First-principles data

B3LYP-D4/C-PCM with no outer waters run on [Al(NCS)(H2O)5]2+ (solvent: water), octahedral, singlet, ligand bound by 1 N; ligand, in any protonation state: thiocyanate finished: d(Al–N_ligand) = 1.874 Å, shortest bond distance between aluminum and an aqua ligand = 1.914 Å, Al–H2O bond length (max) = 1.934 Å